Calculated properties

phosphorus (Cmce), +2.4% biaxial strain in the (010) plane, other dimensions held by PBE+D4 => lowest optical phonon at the zone centre (negative if imaginary) 106.4 cm⁻¹